{"formula": "trigonal LaTaSbO6", "sg": "P312", "xc": "PBEsol", "calculated band gap [eV]": 0.00}